Task: estimate the r²SCAN+rVV10 result for barium arsenide (Ba<sub>5</sub>As<sub>3</sub>) (space group P6<sub>3</sub>/mcm).
Answer: interstitial electron count per f.u. 0.30

Task: estimate the r2SCAN meta-GGA result for yttrium nickel nitride (Y<sub>6</sub>Ni<sub>2</sub>N) (space group P2<sub>1</sub>/c).
Answer: interstitial electron count per f.u. 0.38

Q: What does r2SCAN meta-GGA give for yttrium gallium silicide (Y<sub>5</sub>GaSi<sub>2</sub>) (space group I4/mcm)?
A: The interstitial electron count per f.u. is 0.07.

Q: What does r2SCAN meta-GGA give for intermetallic YSc<sub>5</sub>Mg<sub>4</sub> (space group P4/mmm)?
A: The interstitial electron count per f.u. is 0.20.